Computed values

compound & symmetry & method & result \\
\hline
Ag10CoNi & I4/mmm & DFT (r2SCAN) & formation energy 0.1 eV/atom \\
Cd4 Mg2 S1 Se1 Te4 & C2 & DFT (PBEsol) & density 5.615 g/cm³; mean distance to the nearest neighbour 2.695 Å; lattice constant a 21.41 Å; lattice constant b 4.445 Å; lattice constant c 7.416 Å; β of the conventional cell 110.2 ° \\
monoclinic Zr$_{2}$GaS$_{4}$ & P2/m, monoclinic & DFT (PBEsol) & density 3.966 g/cm³; mean distance to the nearest neighbour 2.603 Å; lattice constant a 6.177 Å; lattice constant b 3.563 Å; lattice constant c 7.241 Å; β of the conventional cell 91.91 ° \\
orthorhombic InGaB$_{2}$N$_{4}$ & Amm2, orthorhombic & DFT (PBEsol) & hole mass (harmonic mean over directions) 0.495 m_e; shear modulus (Hill average) 122.0 GPa; Young's modulus (Hill average) 311.4 GPa; Poisson's ratio (Hill average) 0.276; longitudinal speed of sound in a polycrystal 8.165 km/s \\